Simulation summary

Calculations on the AgPbF3(100) surface (Pnma) with r2SCAN+rVV10 (remark: perhaps lowered by a distortion) yield a surface energy σ of 0.28 J m⁻².
Calculations on the Lu6RhN4(001) surface (I4/mmm) with r2SCAN meta-GGA yield a surface energy σ of 1.16 J m⁻².
Calculations on a (11-20) slab of trifluorosulfonium tetrafluoroborate ((SF3)(BF4)) (P63mc) with r2SCAN+rVV10 yield a surface energy σ of 0.17 J m⁻².
Calculations on the Ir3Ge2Te(100) surface (P21/m) with r2SCAN+rVV10 yield a surface energy σ of 0.22 J m⁻².
With r2SCAN+rVV10, we obtain for the Y4N3S(01-18) surface (R-3m) a surface energy σ of 1.19 J m⁻².
With r2SCAN meta-GGA, we obtain for the ZrTi3(20-21) surface (P6/mmm) a surface energy σ of 1.85 J m⁻².
Calculations on a (310) slab of copper(III) oxide (Cu2O3) (Fdd2) with r2SCAN+U yield a surface energy σ of 0.87 J m⁻².
Calculations on the CaNiCo2O6(10-14) surface (R-3) (spin-restricted) with r2SCAN+rVV10 yield a surface energy σ of 1.86 J m⁻².